Crystal; Symmetry; System; Functional; Remark; Result
Sn4S5Se3; R3m; -2.25% strain applied along the [1-100] axis; LDA; -; volume 23 Å³/atom
Ge4Se3Te; Pm; -; SCAN; doubtful: it includes the strain energy of another functional's geometry; formation energy -0.1 eV/atom
MnFe2CoNi8; Pmm2; -; PBE; -; "density of states within about 0.4 eV of the Fermi level 0.844 states/eV per atom; spin polarisation near the Fermi level -37.92 %; largest spin moment on one atom 3.285 μB"
Cd3SSeTe; Cm; -; PET-OMAD-S+D3(BJ) (machine-learned potential); -; formation energy -0.4 eV/atom